We ran r²SCAN+rVV10 on rescaled rev-vdW-DF2 geometries on O out-diffusion at the N-terminated ε-TaN(10-11) surface (1.2 O atoms/nm², from the lowest-energy site at a depth of 2.15–4.3 Å to the lowest-energy site within 2.15 Å below the surface) (remark: not checked against measurements; the saddle leads to a state with a displaced host atom; not the effective barrier, as the route passes a lower minimum that would trap the atom) and found that its energy of the saddle point relative to the starting site (without zero-point energy) is 1.56 eV.

We ran BEEF-vdW on rescaled rev-vdW-DF2 geometries on outdiffusion of oxygen at the IrSi(011) surface with Si termination (b < a < c setting, least strongly bound atom of a 5.1 nm⁻² O adlayer (4/cell), the rest staying adsorbed, lowest-energy site 2.15–4.3 Å deep → lowest-energy site ≤ 2.15 Å deep) (remark: not checked against measurements; the layer reconstructs the surface, and other reconstructions may be lower; a whole plane shifted sideways, so it may depend on the slab's size; metastable, as a structure with another adatom moved lies lower; the saddle leads to a state with a displaced host atom; the saddle leads to a state with another adatom moved; not the effective barrier, as the route passes a lower minimum that would trap the atom) and found that its energy of the saddle point relative to the starting site (without zero-point energy) is 0.71 eV.